Calculated properties

## In2O3 (Ia-3) with Re on 3.12% of the In sites (9.5×10²⁰ cm⁻³), periodic array of neutral dopants, site beside 6 O, at the undoped r2SCAN lattice, site symmetry -3, no spin-orbit coupling
TASK on r2SCAN geometries results
remark: not checked against measurements; one dopant per cell can't show mixed charge states
number of conduction-band electrons per donor: 1

## bare (0001)-oriented slab of hexagonal La₂O₃, Si atom (bonded to 2 C and 2 N, and to O of the surface) of intact adsorbed SiMe2(NMe2)2, coverage 0.83 per nm²
r2SCAN on r2SCAN+rVV10 geometries results
remark: a little less sure, as it converged slowly
Bader charge on Si in the core-hole state, including the charge of the hole: 2.33 e
increase in the adsorbate's Bader electron population with the core hole (an overestimate of the charge transfer): 0.30

## nitrogen diffusion along the CSL heterointerface of Ir(111) and Ta-terminated TaN(0001) in the WC structure, matched at 16:13 surface cells, rotated by 13.9°, TaN strained by 2.7% and 2.7%
RPBE results
remark: the same calculation in r2SCAN missed its lab check; an idealized interface
activation energy Q for diffusion parallel to [1̄01], incl. any defect formation: 1.64 eV
activation energy Q for diffusion parallel to [12̄1], incl. any defect formation: 1.64 eV
activation energy in the easiest direction minus the bulk value: -0.36 eV
activation energy in the easiest direction minus the bulk value, plus the segregation energy: -3.20 eV

## Ta (elemental tantalum) (space group Im3̄m, No. 229), gallium atoms randomly occupying tantalum lattice sites, 12.0 per 100 lattice sites
DFT-PBEsol results
ρ_calc: 16.1 g/cc
volume dilatation referred to a perfect lattice of as many sites (uncertain by no less than 0.5 percentage points): -1.6 %

## monoclinic zirconium(IV) oxide, Ta substitutional on Zr neighboring a Ge substitutional on Zr, charge 0, spin 1/2, about C1 symmetry, nucleus: O with 1 Ge at 1.84 Å and 2 Zr at 2.07 to 2.17 Å, 1.84 Å from the atom with the most spin
DFT-HSE06 results
remark: this charge is never the stable one
¹⁷O isotropic hyperfine coupling constant: -52.6 MHz
uniaxial hyperfine constant b of the oxygen-17 nucleus (A∥ = a + 2b): -13.7 MHz
¹⁷O quadrupolar coupling constant C_Q: -3.92 MHz
EFG asymmetry parameter η: 0.36
∫(ρ↑ − ρ↓) dV over the atom's Voronoi cell: 0.080 electrons
net s-electron spin within the atom's projector augmented-wave sphere: 0.006 electrons

## amorphous phase of GeSe₂, one CO2 molecule, at one cell's bottleneck, centred 2.13 Å from the nearest atom of the undisturbed glass, closest contact O to Se 2.97 Å
r2SCAN+rVV10 results
remark: not checked against measurements; a learned potential made the glass
overall permeation barrier along the optimal minimum-energy path (MEP) through the glass, referenced to the isolated gas species: 0.28 eV
overall diffusion barrier along the optimal minimum-energy path (MEP) through the glass, referenced to the lowest-energy site: 0.76 eV
zero-point energy correction to the permeation barrier: 0.02 eV

## CHCHCHC on η2-CuAl(001), Al/Cu termination, axes chosen so that b < c < a
r2SCAN+rVV10//rev-vdW-DF2 results
remark: the same calculation in rev-vdW-DF2 missed its lab check
formation energy (reference species: CH₄(g), H₂(g)): 5.84 eV

## F added to a threefold-coordinated C atom (bonded to three Si) near the 4H-SiC(112̄0)–SiO₂ interface, 0.9 Å into the 4H-SiC from interface 2
DFT-HSE06 results
remark: one site in one model
M_tot (spin) for charge state 0: 0.00 μ_B
d_min of the F atom (bond to C, q = 0): 1.407 angstrom
intrinsic atomic orbital (IAO) partial charge of F in charge state 0: -0.30 e